Compound; Space group; System; Theory; Energy per atom referenced to the P3m1 structure [meV per atom]
2H-SiC; P63mc; started as wurtzite; PET-MAD-S 1.6 (machine-learned potential); 9.77